We ran transition-state theory on rev-vdW-DF2//r2SCAN+rVV10 on the reaction HfCl4 → HfCl3* + Cl* at a full inhibitor layer of butanethiol (bound by BuSH → C4H9S* + ½ H2; 6.1 per nm²) on clean Cu(111) surface (1.48 nm² cell, gas at 10 Pa) (remark: not checked against measurements; a higher saddle may lie on the way; an inhibitor lifts off the surface, over an unknown barrier; includes a rearrangement of the surface; the inhibitors move aside, over an unknown barrier; with estimated vibrations) and found that its Arrhenius activation energy Ea with the adsorbed state as initial state, T = 250 °C is 2.27 eV, its log10[k(250 °C)/s⁻¹] for the adsorbed precursor state reacting is -9.1 and its base-10 logarithm of the reactive sticking coefficient, 250 °C is -23.9.